Simulation summary

reaction TaCp(CO)4* → Ta(CO)4* + (Cp)* on Al-terminated Al3Ta(110) by rev-vdW-DF2 (remark: this method puts whole depositions too far uphill) → ΔEr (each adsorbed species calculated separately) -1.10 eV